cassiterite (SnO2), nearest-neighbor Ta_{Sn}–Zn_{Sn} pair, charge +1, spin 1, about C1 symmetry, nucleus: Sn with 6 O at 2.02 to 2.19 Å, 4.93 Å from the atom with the most spin by r2SCAN on HSE06 geometries → net spin within the atom's Voronoi cell -0.007 electrons
amorphous indium gallium zinc oxide with an atomic ratio of In:Ga:Zn = 3:1:1, Zn atom (bonded to 4 O; 3.52 Å from the defect) at an O vacancy (charge 0; the missing O was bonded to 4 In; nearest metals In at 1.9 Å, In at 2.3 Å, In at 2.6 Å, In at 2.6 Å and In at 2.8 Å) by r2SCAN meta-GGA (remark: such values missed their lab check; a learned potential made the glass; it may ionize in a larger cell; the sign means little, as η is near 1) → ⁶⁷Zn NQCC (C_Q) 13.8 MHz, electric field gradient asymmetry parameter 0.93
(111) superlattice composed of the perovskites CaTiO3 and CaHfO3, P21/c symmetry, 1/1 cation layers per period, zero-stress geometry, a ≤ b ≤ c in pseudocubic notation, single-domain state at constant strain and 0 K by r2SCAN+rVV10 with PBEsol's Born charges and ε∞ (remark: this method missed its lab check; r2SCAN+rVV10 overestimates undoped CaTiO3's permittivity) → mean zero-frequency dielectric permittivity ε(0) 44.7, out-of-plane static dielectric constant 44.8, static dielectric tensor component εaa 48.9, total (electronic + ionic) dielectric constant along b 42.5, static dielectric constant along c 42.5
normal spinel Al2MgO4, Ce_{Al} defect by r2SCAN meta-GGA → r_min(Ce–O), charge state q = +1 2.19 Å, Ce displacement from the ideal lattice site, charge state +1 0.00 Å, r_min(Ce–O), charge state q = 0 2.27 Å, Ce displacement from the ideal lattice site, charge state 0 0.01 Å, r_min(Ce–O), charge state q = -1 2.30 Å, Ce displacement from the ideal lattice site, charge state -1 0.04 Å
indium gallium zinc oxide (InGaZnO4) (space group No. 10), nearest-neighbor O_{i}–O_{i} pair, cation-ordered cell, M = 0 μB at charge 0, M = 1 μB at charge -1, metastable structure in charge state 0 by r2SCAN meta-GGA (remark: a lower electronic state was found; it has rearranged away from the named sites; one charge is never the lowest (negative U); the pair isn't bound at some charges; one vibration describes it poorly; such values missed their lab check) → Huang–Rhys factor in charge state 0, starting from the geometry of charge state -1 42, ħΩ (charge 0, 0/-1 configuration coordinate) 24 meV, ħΩ (charge -1, 0/-1 configuration coordinate) 36 meV
single O atom on the Rh(111) surface bearing 1.9 CH3C5H4 per nm², in-plane cell area 1.57 nm² by r2SCAN+rVV10//rev-vdW-DF2 (remark: the same calculation in rev-vdW-DF2 missed its lab check on clean surfaces; the slab's lower magnetic state isn't used) → formation energy w.r.t. H2O(g) + H2(g) 0.21 eV
OH-terminated α-cristobalite SiO2(101) with 4.9 single Si-OH groups per nm², band of the O-H stretch of hydrogen-bonded OH bonded to Si (one mode per cell) at the reacting site before the step O-Ru(EtCp)* + N2H4 → O-Ru(NHNH2)* + EtCpH (earlier: Ru(EtCp)(dmpd) binds at O-H and loses dmpd as Hdmpd; dmpd = 2,4-dimethylpentadienyl), in-plane cell area of 1.6 nm² by r2SCAN+rVV10 (remark: not checked against measurements) → IR band intensity per simulation cell (electric field along the surface normal) 20 km/mol
hydrogen-terminated silicon (110) surface (one H per topmost atom) after uptake of 3.2 HF per square nanometer, recoil ejection of SiH2F from the surface, 1.25 nm² cell, 0 K, one simulation of a 5.3 eV kick along the outward normal to the whole SiH2F unit, which is anchored by 1 Si-Si bond and whose Si sits 0.95 Å below the top atom by r2SCAN molecular dynamics → Δr_max of the slab atoms as the ejected SiH2F comes clear 1.84 Å
a-InGaO (In:Ga = 1:2), In atom (bonded to 5 O; to 6 O without the defect; 3.95 Å from the defect) at interstitial H (charge +1; as a hydroxyl; nearest metals Ga at 2.2 Å, Ga at 2.4 Å, Ga at 2.7 Å, Ga at 2.7 Å and Ga at 2.8 Å) by r2SCAN meta-GGA (remark: such values missed their lab check, which had only other elements; a learned potential made the glass; includes a lasting rearrangement of the glass) → ¹¹⁵In C_Q 282 MHz, electric field gradient asymmetry parameter 0.29
gaseous CoCl(CO)3, name: tricarbonylchlorocobalt by CCSD(T)//ωB97X-D3(BJ) (remark: not checked against measurements; a large triples correction; a ground state's spin is unsure; spin-contaminated) → adiabatic electron affinity Eea 2.13 eV
GaN(0001) with H2O on one quarter of the topmost Ga atoms and OH on all the others, band of the Ga-O stretch of OH bonded to Ga (mixed with the torsion of OH bonded to Ga; 10 modes per cell), in-plane cell area of 1.0 nm² by DFT (PBEsol) (remark: the slab has an unscreened polarization field; another conformer than in r2SCAN+rVV10) → average length of the stretching bonds 1.857 Å
As diffusion in fcc Ir (bulk) by DFT (PBEsol) (remark: the same calculation in r2SCAN missed its lab check) → ΔE_sub of As relative to the most stable As state there 0.00 eV, relative stability of the As_Ir–V_Ir pair (energy above the most stable As state there) 1.32 eV
amorphous indium gallium zinc oxide with an atomic ratio of In:Ga:Zn = 4:1:1, O atom (bonded to 4 In; 2.65 Å from the defect) at an O vacancy with one H 3.5 Å away (charge -1; as H on metal; the missing O was bonded to 2 In and 1 Ga; the metals nearest to the vacant site are In at 1.7 Å, In at 1.8 Å, In at 2.1 Å, In at 3.0 Å and In at 3.6 Å) by r2SCAN meta-GGA (remark: such values missed their lab check; a learned potential made the glass; it may ionize in a larger cell; metals trap two of the electrons, and in HSE06 such forms are almost never as stable as charge +1) → ¹⁷O QCC (C_Q) 1.96 MHz, electric field gradient asymmetry parameter 0.56
As2Se3 (amorphous), reaction Se-Se + H2O → Se-OH + H-Se of one molecule with one Se-Se bond, d(Se–Se) = 2.36 Å for a single typical bond, attacked Se: 1 Se, 1 As, leaving Se: 1 Se, 1 As, 108° to the bond by r2SCAN+rVV10 (remark: this method missed its lab check on reaction energies; a learned potential made the glass) → ΔrG at 25 °C and gas partial pressures of 1 bar each 1.60 eV, ΔrG at 400 °C and gas partial pressures of 1 bar each 2.14 eV, ΔrG at 900 °C and gas partial pressures of 1 bar each 2.81 eV
MoO2Cl2 adsorbed on Ge(100)-(2×1), with one SH and one H on each dimer, and every SH on the same side of the row, coverage 0.78 per nm², intact by r2SCAN+rVV10 (remark: not checked against measurements) → adsorption energy (negative if bound) -0.66 eV
InP (space group F-43m) doped with 6.1×10²⁰ cm⁻³ Hf occupying 3.12% of the In sublattice, neutral dopant repeated periodically, cell clamped at the dopant-free r2SCAN+rVV10 lattice, SO coupling ignored by TASK on r2SCAN geometries (remark: not checked against measurements) → centroid of the minority-spin Hf d resonance in the conduction band, measured from the valence band maximum 2.71 eV, minority-spin Hf d resonant band minimum in the conduction band relative to the VBM 2.62 eV, upper edge of the minority-spin Hf d resonance in the conduction band relative to the VBM 2.86 eV, electron filling of the minority-spin hafnium d level within the conduction band 0.0 %, Hf projection of the minority-spin Hf d-like band in the CB 38 %
β-Ga2O3 (space group C2/m), Fe on Ga's site next to interstitial H, on the Ga site with 6 O neighbours at a mean 2.00 Å, net spin 4 μB at charge +2 and 5 μB at charge +1 by r2SCAN meta-GGA (remark: the pair isn't bound at some charges; the host also self-traps holes; from an extrapolated curve; such barriers missed their lab check, and real ones can be far lower) → classical h⁺ capture barrier (CCD curve crossing, q_initial = +1) 0.17 eV, Marcus activation energy for hole capture by the defect in charge state +1 0.18 eV
reaction MoO2(acac)2* → MoO2(acac)* + acac* on Mo(321) precovered with 5.4 CH3 per nm², 1.67 nm² cell, acac: acetylacetonate by harmonic transition-state theory on rev-vdW-DF2 (remark: this method missed its lab check on clean surfaces' barriers; the layer rearranges into a higher form than its reference, and a lower one may exist; the barrier may be far too high, as the path may not begin at the reactant's lowest pose; the search may have missed a lower arrangement of the layer; DFT didn't follow the whole path; may be too fast, as any rise to the separated fragments isn't counted) → log10 of the rate constant of the forward reaction in s⁻¹ at 200 °C -2.3, log10 of the rate constant of the forward reaction in s⁻¹ at 300 °C 0.4, log10 of the rate constant of the forward reaction in s⁻¹ at 400 °C 2.3
amorphous indium gallium zinc oxide with an atomic ratio of In:Ga:Zn = 2:1:3, In atom (neighbours O at 2.09, 2.14, 2.18, 2.23 and 2.24 Å; nearest metal Zn at 2.96 Å; 5.12 Å from the defect) at an O vacancy with one H 3.5 Å away (charge 0; as H on metal; the missing O was bonded to 1 Ga and 3 Zn; the metals nearest to the vacant site are Zn at 1.6 Å, Zn at 2.0 Å, Zn at 2.0 Å, Zn at 2.2 Å and Zn at 3.2 Å) by LAK on r2SCAN geometries (remark: not checked against measurements; a learned potential made the glass; the isotropic part lacks core polarization; this form is never the stable one in HSE06) → isotropic hyperfine interaction with the indium-115 nucleus 85.0 MHz, A_min(¹¹⁵In) (hyperfine principal value of smallest magnitude) 83.0 MHz, principal value of A(¹¹⁵In) with the second-largest magnitude 83.0 MHz, largest-magnitude principal value of the ¹¹⁵In hyperfine tensor 88.0 MHz
interstitial H in amorphous In2O3 (in cells of 150 atoms) by HISS (remark: a learned potential made the glass; not checked against measurements; in r2SCAN it would probably ionise first at most sites; a larger cell would probably lower r2SCAN's barrier at most sites) → standard deviation of the easiest single hop's barrier height over sites, for H hopping from metal to metal in charge state -1 0.40 eV
ScN (space group Fm-3m), in tension along [111], other stresses relaxed by r2SCAN meta-GGA → Sc-N bond length (most elongated bond of this type) under a tensile strain of 0% 2.249 Å, Sc-N bond length (most elongated bond of this type) under a tensile strain of 1% 2.254 Å, Sc-N bond length (most elongated bond of this type) under a tensile strain of 2.5% 2.262 Å, Sc-N bond length (most elongated bond of this type) under a tensile strain of 5% 2.277 Å, Sc-N bond length (most elongated bond of this type) under a tensile strain of 7.5% 2.293 Å
isolated Re adatom on the clean (001) surface of tetragonal β-Mo2N-type W2N, any adsorbate–surface reaction included by RPBE (remark: the same calculation in r2SCAN+rVV10 missed its lab check; it reacts with the surface, and a lower structure may well be missing; the surface is metastable, as it has a lower form) → adatom adsorption energy vs. free atom, sign chosen so that positive means bound 6.43 eV
amorphous In-Ga oxide (In:Ga = 3:1), In atom (bonded to 6 O at 2.09 to 2.43 Å), defect-free, quenched sample 7 by r2SCAN meta-GGA (remark: such values missed their lab check, which had only other elements; a learned potential made the glass) → ¹¹⁵In C_Q -230 MHz, electric field gradient asymmetry parameter 0.47
bare TiN(100) surface, one impact of a neutral 35 eV Ar atom, normal incidence, aimed at a point 0.1 Å from the middle of the widest gap between the top atoms, trajectory passing 1.40 Å and 1.58 Å from two topmost N atoms, slab at 0 K by r2SCAN molecular dynamics (remark: one trajectory, not a mean) → Ar projectile depth at deepest penetration (from the topmost host atom, positive downward) 0.24 Å, nearest approach of the impinging particle to any nitrogen atom 1.84 Å, nearest approach of the impinging particle to any titanium atom 1.73 Å, max. recoil energy (target Ti atoms) 5.98 eV, max. recoil energy (target N atoms) 3.74 eV